DFT results

At the DFT-r2SCAN level, CoNiSi4 (P4/mmm) shows an ε′(633 nm) of 7.0 and an optical dielectric constant (imaginary part, 633 nm) of 6.8.